tetragonal Na2CrO4(1 0 0) (I-42m, #121) (t_film = 11.0 Å) was studied in r2SCAN+rVV10, where its electron affinity equals 3.8 eV. tetragonal ordered Cd0.4Hg0.4Zn0.2Te(1 0 0) (I-4m2, #119) (t_film = 6.8 Å) was studied in PBEsol, where its electron affinity equals 4.0 eV. orthorhombic SnO(0 1 0) (P212121, #19) (t_film = 10.9 Å) was studied in sX-LDA, where its electron affinity equals 3.7 eV. When SnO (P4/nmm) is measured, the electron affinity is 3.8 eV (printed film about 4 nm thick, UPS). An isolated sheet of rhombohedral BaBi2O4 (R-3m, #166) (number of layers: 1) was studied in PBEsol, where its electron affinity equals 1.7 eV.